Simulation summary

Within SOGGA, tetragonal Cs<sub>3</sub>RbPd<sub>2</sub>H<sub>8</sub> in P-4 is found to have a mean electron mass of 1.16 electron masses.

Within DFT-PBEsol, RbSnInBr4Cl2 in C2 is found to have a mean electron mass of 0.92 electron masses.